Calculations on NaGa2I3 (I4/mmm) with r2SCAN+rVV10 shifted to the HSE06 gap yield a real part of the refractive index at 589 nm with the electric field perpendicular to c of 3.03 and a c-axis refractive index at 589 nm of 2.71. Calculations on Rb2TcI5Br (I4mm) with r2SCAN+rVV10 yield a mean Rb Bader volume of 30.2 Å3, a mean Tc Bader volume of 15.5 Å3, a mean I Bader volume of 46.0 Å3 and a mean Br Bader volume of 39.0 Å3. With DFT (r2SCAN), we obtain for Sr5Al2Si7 (C2/m) a bulk resistivity times mean free path along the axis where the product is largest of 87.4 ×10⁻¹⁶ Ω m². Calculations on C15H19AgBrN3O (P-1) with r2SCAN+rVV10 yield a formation energy of -0.1 eV per atom. With DFT (r2SCAN), we obtain for ScWMo4 (C2/m) a Mo–Mo nearest-neighbor distance of 2.64 Å, a shortest W–Mo bond length of 2.78 Å and a shortest Sc–Mo bond length of 2.83 Å. Calculations on CsTlThTe3 (P21/m) with r2SCAN+rVV10 yield a calculated smallest direct gap of 1.18 eV and a calculated E_gap with SO coupling of 1.11 eV. With hybrid DFT (HSE06), we obtain for HgMn4Cl8 (C2/m) a calculated band gap of 2.8 eV. With DFT (r2SCAN), we obtain for ZrZnInAl (Pmmm) a K0 of 103 GPa.